Computed values

At the mBEEF level, the gallium aluminum antimonide Ga3AlSb4 (space group Amm2) shows a V/N of 29 Å^3/atom.
At the DFT (PBEsol) level, Pd4PtAg4 intermetallic (space group I4/mmm) shows an average DOS within approximately ±0.2 eV of the Fermi level of 0.526 states/eV per atom.
At the MN15-L level, Pb3S2Se (space group C2/c) shows a calculated minimum direct band gap of 0.694 eV.
According to r2SCAN meta-GGA, CsRb3Br8 (space group Cm) (remark: doubtful) has a mh* (harmonic average over directions) of 0.824 m_e.
According to r2SCAN meta-GGA, La2GdPb9 (space group P-3m1) has a magnetization M of 0.6 μB per atom.
At the r2SCAN+SOC level, SrAu intermetallic (space group R-3m) shows a ΔEf of -0.7 eV/atom.
At the DFT (PBEsol) level, CuInI4 (space group I-4) shows a mh* (harmonic average over directions) of 0.817 m_e, a Voigt–Reuss–Hill shear modulus of 6.23 GPa, an E_VRH of 15.10 GPa, a C11 of 12.71 GPa and a C12 of 3.37 GPa.
At the DFT (PBEsol) level, ScCu2O4 (space group I41/a) shows a B0 of 185 GPa.
According to LAK, hR24-tungsten triboride (space group R-3m) has a ΔEf of -0.3 eV/atom.
According to DFT (PBEsol), Al4S2SeTe3 (space group P1) has a vt (polycrystal) of 2.125 km/s and a Debye temperature from elastic wave velocities of 232.7 K.
According to HSE06 hybrid DFT, Co3Al2B2 (space group Cmmm) has a ΔEf of -0.2 eV/atom.
At the DFT (PBEsol) level, CsNaMg2Bi2 (space group P4mm) shows a lowest q = 0 optical phonon frequency ν_opt (minus sign if imaginary) of 46.37 cm⁻¹, a directionally averaged lattice thermal conductivity κL at 300 K of 1.607 W m⁻¹ K⁻¹, a lattice contribution to the thermal conductivity normal to the c axis at 300 K of 2.188 W m⁻¹ K⁻¹, a κph ∥ c at 300 K of 0.443 W m⁻¹ K⁻¹ and an isotopically pure lattice thermal conductivity κ_pure at 300 K, averaged over x, y and z of 1.617 W m⁻¹ K⁻¹.
According to DFT (PBEsol), AgAsCl6K (space group C2) has a V/N of 29 Å^3/atom.
At the HSE06 hybrid DFT level, the scandium palladium zinc silicide Sc3Pd2Zn3Si (space group P-62m) shows a V/N of 17 Å^3/atom.
At the SCAN+rVV10 level, Ca2HfP3SbZr (space group Pm) shows an average DOS within approximately ±0.2 eV of the Fermi level of 0.153 states/eV per atom.
At the PET-MAD-S 1.6 (machine-learned potential) level, ZnAlPS (space group R3m) (+2% biaxial strain in the (10-10) plane) shows a strain-induced change in total energy of 7.719 meV atom⁻¹ and a mean in-plane stress σ∥ (positive = tensile) of 2.960 GPa.
According to r2SCAN meta-GGA, PtNiGe2Si2 (space group R-3m) (+1.2% uniaxial strain along [0001]) has an average DOS within approximately ±0.2 eV of the Fermi level of 0.318 states/eV per atom, a strain-induced change in total energy of 0.690 meV atom⁻¹ and a uniaxial stress (tension positive) of 0.679 GPa.
According to PET-OMat-S+D3(BJ) (machine-learned potential), Na2RbRhCl6 (space group R3) has a V/N of 26 Å^3/atom.
According to AM05, CdCo3Al2 (space group P4/mmm) has a ΔEf of -0.3 eV/atom.
At the DFT (PBEsol) level, SrCu5 intermetallic (space group F-43m) (remark: without LO-TO splitting) shows a highest optical phonon frequency at Γ of 268 cm⁻¹.
According to HSE06 hybrid DFT, BSiPN4 (space group R3) has a calculated band gap of 5.6 eV.
According to HSE06 hybrid DFT, CaYZn4 intermetallic (space group F-43m) has a calculated band gap of 0.0 eV.
According to DFT (PBEsol), Al4In2N3P3 (space group P3m1) has a C44 of 38.76 GPa, a ν (Hill average) of 0.314, an empirically estimated Vickers hardness of 6.912 GPa, a polycrystalline P-wave velocity of 6.587 km/s, a vt (polycrystal) of 3.433 km/s and a Debye temperature from elastic wave velocities of 446.2 K.
At the r2SCAN meta-GGA level, NaSe4TeTl (space group Cm) shows a mass density of 5.503 g/cm^3, a mean NN distance of 2.689 angstrom, an a of 10.38 angstrom, a lattice parameter b of 8.325 angstrom, a unit cell dimension c of 5.190 angstrom and a cell angle beta (conventional cell) of 115.5 deg.